DFT results

ωB97M-V//ωB97X-D3(BJ) gives gaseous SiHMeCl2 (name: dichloro(methyl)silane) an E(cation//cation) − E(cation//neutral) of -0.55 eV. ωB97M-V//ωB97X-D3(BJ) gives gaseous Zn(NHMe) (name: (methylamido)zinc) (remark: a ground state's spin is unsure; spin-contaminated; the ion is at best metastable) an E(cation//cation) − E(cation//neutral) of -0.11 eV. ωB97M-V//ωB97X-D3(BJ) predicts that gaseous ZrCp(NMe2)2 (name: (cyclopentadienyl)bis(dimethylamido)zirconium) has an E(cation//cation) − E(cation//neutral) of -0.21 eV. ωB97M-V//ωB97X-D3(BJ) predicts that gaseous RhOBr (name: bromooxorhodium) (remark: a ground state's spin is unsure; spin-contaminated) has an E(cation//cation) − E(cation//neutral) of -0.10 eV. ωB97M-V//ωB97X-D3(BJ) predicts that gaseous TiF(NMe2) (name: (dimethylamido)fluorotitanium) has an E(cation//cation) − E(cation//neutral) of -0.18 eV and a ΔE for anion relaxation from the neutral equilibrium structure of -0.09 eV. ωB97M-V//ωB97X-D3(BJ) predicts that gaseous WF2Cl4 (name: tetrachlorodifluorotungsten) has an E(cation//cation) − E(cation//neutral) of -1.08 eV and a ΔE for anion relaxation from the neutral equilibrium structure of -0.24 eV. ωB97M-V//ωB97X-D3(BJ) predicts that gaseous MgCp(NHMe) (name: (cyclopentadienyl)(methylamido)magnesium) has an E(cation//cation) − E(cation//neutral) of -0.26 eV. ωB97M-V//ωB97X-D3(BJ) predicts that gaseous COI2 (name: diiodooxocarbon) has an E(cation//cation) − E(cation//neutral) of -0.29 eV and a ΔE for anion relaxation from the neutral equilibrium structure of -1.44 eV. ωB97M-V//ωB97X-D3(BJ) gives gaseous CHF=CF (name: 1,2-difluorovinyl radical) (remark: a ground state's spin is unsure) an E(cation//cation) − E(cation//neutral) of -0.79 eV. ωB97M-V//ωB97X-D3(BJ) predicts that gaseous TiBr4 (name: titanium tetrabromide) has an E(cation//cation) − E(cation//neutral) of -0.43 eV and a ΔE for anion relaxation from the neutral equilibrium structure of -0.48 eV. ωB97M-V//ωB97X-D3(BJ) predicts that gaseous ZrCl(NH2)2 (name: diamidochlorozirconium) has an E(cation//cation) − E(cation//neutral) of -0.15 eV and a ΔE for anion relaxation from the neutral equilibrium structure of -0.11 eV. ωB97M-V//ωB97X-D3(BJ) gives gaseous SiHEt3 (name: triethylsilane) an E(cation//cation) − E(cation//neutral) of -0.90 eV. ωB97M-V//ωB97X-D3(BJ) predicts that gaseous NbCl5 (name: niobium pentachloride) has an E(cation//cation) − E(cation//neutral) of -1.14 eV and a ΔE for anion relaxation from the neutral equilibrium structure of -0.35 eV. ωB97M-V//ωB97X-D3(BJ) predicts that gaseous WF3Cl (name: chlorotrifluorotungsten) (remark: a ground state's spin is unsure) has an E(cation//cation) − E(cation//neutral) of -0.90 eV and a ΔE for anion relaxation from the neutral equilibrium structure of -0.67 eV. ωB97M-V//ωB97X-D3(BJ) gives gaseous Ga(iPr)2 (name: diisopropylgallium) an E(cation//cation) − E(cation//neutral) of -0.99 eV and a ΔE for anion relaxation from the neutral equilibrium structure of -0.34 eV. ωB97M-V//ωB97X-D3(BJ) gives gaseous TaI2 (name: tantalum diiodide) (remark: a ground state's spin is unsure) an E(cation//cation) − E(cation//neutral) of -0.27 eV and a ΔE for anion relaxation from the neutral equilibrium structure of -0.07 eV.